According to rev-vdW-DF2, the reaction Si(CH3)3(OH)* → Si(CH3)3* + OH* on Ru(0001) has a Si-O distance in the transition state (breaking bond) of 1.94 Å, a magnitude of the transition state's imaginary frequency (rigid slab) of 117 cm-1, a net Bader charge on the adsorbate in the transition state of -0.17 e and a zero-point correction to the forward barrier of -0.04 eV.